Calculated properties

| Formula | Space group | Case | Functional | Remark | Result |
|---|---|---|---|---|---|
| alpha-alumina | - | Ta incorporated on the Al sublattice, charge -1, spin 3/2, about C3 symmetry, nucleus: Al with 6 O at 1.79 to 2.01 Å, 3.24 Å from the atom with the most spin, mean of 3 alike | HSE06 | the isotropic part lacks core polarization | ²⁷Al Fermi contact coupling A_iso 4.65 MHz; ²⁷Al dipolar hyperfine coupling b (A∥ = a_iso + 2b) 0.46 MHz |
| hexagonal lanthanum oxide | P-3m1, No. 164 | Al incorporated on the La sublattice next to Ge incorporated on the La sublattice, charge state -3 | r2SCAN | - | partial charge q from Bader analysis of one O atom 3.0 Å away from the defect center, the higher in signed value of 2 types there -1.38 e; Bader charge on a single O atom at 3.3 Å from the defect centre -1.39 e; average partial charge from Bader analysis of 2 oxygen atoms 3.6 Å away from the defect center -1.35 e; net Bader charge of one oxygen atom located 3.7 Å from the center of the defect, for the lower-valued of 2 kinds of site there -1.53 e; partial charge q from Bader analysis of one O atom 3.7 Å away from the defect center, the higher in signed value of 2 types there -1.40 e; Bader charge on a single O atom at 4.1 Å from the defect centre -1.37 e |
| RuO4 on CO/Ru(0001) at a precoverage of 5.9 CO/nm² | - | surface cell area 1.02 nm² | r²SCAN+rVV10//rev-vdW-DF2 | the same calculation in rev-vdW-DF2 missed its lab check on clean surfaces; an adsorbed state may be short-lived; it may split as it lands | chemisorption or physisorption energy (negative if bound) -4.78 eV |
| lone yttrium atom on a free-standing one-layer 1H-MoTe2 membrane with one missing Te atom in the top face | - | - | HSE06+rVV10 on r²SCAN+rVV10 geometries | not checked against measurements; from below, a trap on the path costs more to leave; the highest hop lies on one face, not in the crossing | permeation barrier through the sheet from the upper side, relative to the adsorption site where the atom lands 4.42 eV; bottom-to-top penetration barrier (Eb) from the as-landed adsorbed state 1.07 eV |
| V_O near the a-ZrO2/a-SiO2 interface | - | 2.0 Å inside amorphous ZrO2 from interface 2, site with 3 bonds to Zr, EF set at EV of amorphous ZrO2, exchange with O2 molecules | HSE06 | one site in one model; a lower structure may be missing; not checked against measurements | formation energy of the +2 charge state -3.81 eV |
| isolated Mn adatom at the A-type step (square microfacet) of Hf(0001) | - | - | transition-state theory on r²SCAN+rVV10 with PBEsol's prefactor | this method missed its lab check on barriers; the search for paths was incomplete; a saddle lies slightly off the traced path; functionals disagree on its spin; the slab's magnetism may be an artefact; only a scale, as the barrier is under 3 kT | hop frequency per pathway on the terrace at 25 °C 1.2e+11 s⁻¹; hop frequency per pathway on the terrace at 100 °C 2e+11 s⁻¹; hop frequency per pathway on the terrace at 250 °C 3.6e+11 s⁻¹; hop frequency per pathway on the terrace at 400 °C 5e+11 s⁻¹ |
| uncoated NiAl(110) substrate | - | ordered monolayer of the thiol C11H24OS (R-SH → RS* + ½ H2, R = 11-hydroxyundecyl) | rev-vdW-DF2 | not checked against measurements; a small difference, which magnifies errors | differential reaction energy per molecule from 3.46 to 4.33 molecules/nm² (negative = favorable) -2.3 eV |
| (OH + H)/AlN(10-10) (one Al-OH bond per top Al, one N-H bond per top N) | - | Cl atom (in Cl5Si2; bonded to Si; one of 5 alike) of the adsorbed product of the step O-H* + Si2Cl6 → O-Si(SiCl3)Cl2* + HCl (SiCl3 = trichlorosilyl), at a coverage of 1.08/nm² | r²SCAN+rVV10 | the surface is metastable, as it has a lower form; the product may have lower forms | bonded Cl–Si distance 2.06 Å; height along the surface normal, measured from the adsorbate-free slab's topmost heavy atom 1.5 Å |
| restructured clean β-Ga2O3(010) after a surface uptake of 10.2 HCl nm⁻² | - | 1.37 nm² surface cell | r²SCAN+rVV10 | a rebuilt layer, which a real surface needn't reach; from a provisional projection | arithmetic mean of the Cl-Ga ICOHP over added Cl atoms bonded to 1 Ga -6.53 eV; ICOBI bond index of the Cl–Ga bonds, averaged over added Cl with Ga coordination number 1 0.83 |
| [Te(PO4)(OH)5]2- in aqueous media | - | octahedral, singlet, ligand bound by 1 phosphoryl O; ligand, in any protonation state: phosphate | B3LYP-D4/C-PCM with no outer waters | - | highest harmonic vibrational frequency 3739 1/cm |
| amorphous InZnO_x (In/Zn = 2/1) | - | O atom (bonded to 4 In; 2.94 Å from the defect) at an O vacancy (charge 0; the missing O was bonded to 4 In; nearest metals In at 2.0 Å, In at 2.0 Å, In at 2.5 Å, In at 2.6 Å and In at 3.3 Å) | r2SCAN | such values missed their lab check; a learned potential made the glass; it may ionize in a larger cell; includes a lasting rearrangement of the glass | ¹⁷O NMR quadrupolar coupling parameter C_Q 2.24 MHz; asymmetry ηQ of the quadrupole coupling tensor 0.58 |
| disilicon dinitride oxide | Cmc21, No. 36 | Al incorporated on the Si sublattice next to Al incorporated on the Si sublattice, charge 0, C1 symmetry, local vibrational mode: the highest of 2, mainly a stretch of N-Al, in a phonon gap | r2SCAN | its lab check passed, but had no case like this; a nearby empty level may soften the modes too much | Δω_harm (¹⁴N → ¹⁵N at an N site 1.85 Å from the defect Al) -18.0 1/cm |